Compound & Space group & Theory & Result \\
\hline
MgPtIn4 & I4/mcm & r2SCAN+rVV10 & formation enthalpy -0.36 eV/atom \\
TiSnSe$_{3}$ & Pnma & HSE06+D3 & calculated VBM–CBM gap 0.37 eV \\